Calculations on a Vac_{Si}^{0} center (site 2 of 4) in Ni3CoSi8 (space group C2/m) (relative to the pure elements, supercell of 36 atoms) with PET-OMat-S (machine-learned potential) yield a formation energy of 1.19 eV.